## dried amorphous SiO2, with strained, exposed Si and 1.4 free OH per nm², C atom (bonded to H, N and C; one of 2 alike) of intact adsorbed pyridine, coverage 0.69 per nm²
PBEsol ΔSCF on r2SCAN+rVV10 geometries results
remark: not checked against measurements; one small patch, and a learned potential made the glass; the surface is metastable, as it has a lower form; less sure, as electrons probably drifted into a level that the hole pulls down
core-level C 1s binding-energy shift (relative to C bonded to H, N and C in gaseous pyridine): 1.26 eV